Simulation summary

Formula & Symmetry & Case & Method & Remark & Result & expt. \\
\hline
TiN/HfO$_{2}$/SiO$_{2}$ structure (t_HfO$_{2}$ = 2.75 nm, t_SiO$_{2}$ = 0.4 nm) whose cap, oxygen, contact and second planes respectively contain 2 Sc, 3 vacant site(s), 4 vacant site(s) and 1 O & - & - & PBEsol rigid separation & - & work of separation 7.75 J/m² & - \\
sodium rhenium nitride (NaReN$_{2}$) & P6$_{3}$/mmc & (0001) surface & r2SCAN & - & ionization energy 2.52 eV & - \\
W-4Re (ε$_{glide}$ = −1%, ε$_{normal}$ = +1%) & - & - & PBE in a virtual crystal & counted from the easy core & energy of the hard core 131 meV per b & - \\
(10$\bar{1}$0) NiAs-type niobium monosulfide surface & - & - & PBE & - & work function 4.18 eV & - \\
InSb system at a strain level of +0.5 percent & - & - & golden rule with model ε(q) on k·p from HSE with spin-orbit coupling, exact exchange interpolated by composition & - & log10 of the direct electron Auger coefficient Cn -25.41 cm⁶/s & - \\
Na$_{2}$BeO$_{2}$ (sodium beryllate) & P2$_{1}$/c & - & HSE06 & - & theoretical least direct gap 4.54 eV & - \\
Gd-Pt compound Gd$_{5}$Pt$_{3}$ & P6$_{3}$/mcm & - & r2SCAN & - & magnetic moment 4.75 μB per atom & - \\
CaMgF4 & C2/c & - & r2SCAN & - & magnetic moment 0.00 μB per atom & - \\
(001) orthorhombic strontium stannate surface & Pnma & - & r2SCAN & - & surface energy 1.33 J/m² & - \\
Ba2(PO4)I & P21/c & - & r2SCAN & - & hole self-trapping energy 0.77 eV; depth of the self-trapped hole's level 2.07 eV & - \\
Lu$_{2}$CCl$_{2}$ & R$\bar{3}$m & - & optB86b-vdW & - & barrier to sliding 1.05 meV/Å² & - \\
Al2SeS & P2/m & (001) surface & r2SCAN+rVV10 & - & semilocal ionisation energy 5.66 eV; semilocal electron affinity 4.15 eV & - \\
BaAlO(BO3) & Cccm & - & r2SCAN & - & theoretical least direct gap 5.20 eV & - \\
rubidium sodium beryllium oxide (RbNa$_{5}$Be$_{8}$O$_{11}$) & P$\bar{1}$ & - & HSE06 & - & theoretical band gap 5.54 eV & - \\
NaNdTi2O6 & Pmn21 & (010) surface & r2SCAN & - & surface energy 1.07 J/m² & - \\
nickel rhodium telluride (NiRh$_{2}$Te$_{6}$) & P$\bar{3}$1m & - & r2SCAN & - & volume 24.4 Å³ per atom & - \\
Sr-Ir-Be compound SrIrBe$_{2}$ & R$\bar{3}$m & - & r2SCAN & - & density 6.93 g/cm³; cohesive energy 4.49 eV/atom; states at Fermi level 0.51 per eV per atom & - \\
melilite-type Pb$_{2}$ZnSi$_{2}$O$_{7}$ & - & - & r2SCAN & - & holes' distance to the next band at their edge 0.50 eV; electrons' least distance to the next band, among the states near their edge 1.43 eV; holes' least distance to the next band, among the states near their edge 0.11 eV; distance from the electrons' edge to the other spin's 0.00 eV; distance from the holes' edge to the other spin's 0.00 eV & - \\
Ni-Ti-Al compound Ni$_{2}$TiAl & P6$_{3}$/mmc & - & r2SCAN & - & theoretical band gap 0.00 eV & Ni2TiAl (Heusler, Fm-3m): band gap 0 eV (a metal, no gap) \\
Ac-Ni-In compound AcNi$_{4}$In & Cmmm & - & r2SCAN & - & density 9.71 g/cm³; cohesive energy 4.29 eV/atom; states at Fermi level 0.428 per eV per atom & - \\
rhombohedral zinc indium sulfide & R3m & compare: structure & PBEsol against the same structure & - & energy in PBEsol above the lower structure in its try's report 64 meV per atom & - \\
LaCoCu & P-6m2 & - & r2SCAN & - & magnetic moment 0.33 μB per atom & - \\
barium lead titanium oxide (BaPbTi$_{2}$O$_{6}$) & Amm2 & - & r2SCAN+rVV10 & - & magnetic moment 0.00 μB per atom & - \\
sodium radium strontium arsenide (Na$_{2}$RaSrAs$_{2}$) & P4/nmm & - & r2SCAN+rVV10 & - & formation energy -0.99 eV per atom & - \\